We ran PBEsol on VNbZnO6 (space group Cm) (-1% [100] uniaxial strain) and found that its hole effective mass (harmonic mean over directions) is 1.471 m_e, its strain energy E_s is 0.535 meV atom⁻¹ and its uniaxial tensile stress (negative in compression) is -1.286 GPa. We ran PBEsol on nickel titanium oxide (space group R32) (remark: not the ground state; doubtful) and found that its hole effective mass (harmonic mean over directions) is 3.938 m_e. When RhCuCs2F6 (space group Fm-3m) is calculated with HLE17 (remark: doubtful), the hole effective mass (harmonic mean over directions) is 2.540 m_e. We ran MGGAC on NbNaSe2 (space group P-6m2) and found that its hole effective mass (harmonic mean over directions) is 0.746 m_e. We ran r²SCAN+rVV10 on PbZnSSe (space group R3m) (at 2 GPa) and found that its hole effective mass (harmonic mean over directions) is 0.423 m_e. When AlAgMg2Te4 (space group I-42m) ((100) biaxial strain, ε = -1.5%) is calculated with BEEF-vdW, the hole effective mass (harmonic mean over directions) is 0.426 m_e, the strain energy E_s is 1.858 meV atom⁻¹ and the mean in-plane stress (negative in compression) is -0.614 GPa. We ran GLLB-SC on carbon bisulfide (space group P4_2/mnm) (remark: doubtful) and found that its hole effective mass (harmonic mean over directions) is 1.068 m_e. When platinum dinitride (space group Pa-3) ((001) biaxial strain, ε = -1.6%) is calculated with HSE06 (remark: doubtful), the hole effective mass (harmonic mean over directions) is 0.283 m_e. We ran r²SCAN+D4 on Ga3In2P5 (space group Imm2) ((100) biaxial strain, ε = +0.8%) and found that its hole effective mass (harmonic mean over directions) is 0.243 m_e, its strain energy E_s is 1.530 meV atom⁻¹ and its mean in-plane stress (negative in compression) is 1.375 GPa. We ran LDA+U on UCa2P2O10 (space group C2/m) (remark: doubtful) and found that its hole effective mass (harmonic mean over directions) is 3.240 m_e. We ran PBEsol on CdBa3O4 (space group Cmmm) (keeping the Ba3SrO4 lattice) (remark: doubtful) and found that its hole effective mass (harmonic mean over directions) is 0.960 m_e. We ran mBJ on MgSnPbTe3 (space group C2/m) (57% unlike-species pairs, C2 ordering) and found that its hole effective mass (harmonic mean over directions) is 0.156 m_e. We ran rev-vdW-DF2 on Bi6SeTe8 (space group P3m1) (remark: doubtful: the gap is so narrow that the bands may be inverted) and found that its hole effective mass (harmonic mean over directions) is 0.104 m_e. We ran PBEsol on a sheet of MgSnSSe (biaxial strain ε_∥ = +1.5%) and found that its hole effective mass (harmonic mean over directions) is 1.288 m_e, its strain energy E_s is 4.104 meV atom⁻¹ and its mean in-plane 2D stress (positive = tensile) is 1.353 N/m. When 2H-stannic sulfide (under +1.2% shear between [1-100] and [11-20]) is calculated with GLLB-SC (remark: doubtful), the hole effective mass (harmonic mean over directions) is 0.625 m_e. When Pd2GeS6 (space group C2/m) is calculated with r²SCAN+D3(BJ), the hole effective mass (harmonic mean over directions) is 1.113 m_e. When Ne (space group Fm-3m) is calculated with rVV10 (remark: doubtful), the hole effective mass (harmonic mean over directions) is 5.450 m_e. We ran PBEsol on AlLu4SiNO8 (space group P2_1/c) (remark: doubtful) and found that its hole effective mass (harmonic mean over directions) is 4.144 m_e. We ran rev-vdW-DF2 on carbon diselenide (space group P4_2/mnm) (P = 3 GPa) (remark: doubtful) and found that its hole effective mass (harmonic mean over directions) is 0.516 m_e. We ran optB86b-vdW on C7H3IN4 (space group P2_1) (P = 4.5 GPa) and found that its hole effective mass (harmonic mean over directions) is 0.940 m_e. When Ca2Sr2SiGe (space group Imma) ((001) plane strained biaxially by +3%, remaining dimensions unchanged) is calculated with MVS, the hole effective mass (harmonic mean over directions) is 0.667 m_e. When C18H12N4 (space group P-1) is calculated with rVV10 (remark: doubtful), the hole effective mass (harmonic mean over directions) is 0.756 m_e. When cubic silver tantalate is calculated with SCAN+rVV10, the hole effective mass (harmonic mean over directions) is 1.599 m_e. When C5H4Br2OS2 (space group C2/c) (P = 2 GPa) is calculated with vdW-DF-cx, the hole effective mass (harmonic mean over directions) is 0.884 m_e.